Simulation summary

According to r²SCAN+rVV10, NaSr2SbTe (P4/nmm) has a cell volume per atom of 34 Å3/atom.

At the r²SCAN+rVV10 level, BaLa2SbTe2 (P-3m1) shows a net spin moment of 0.0 Bohr magnetons per atom.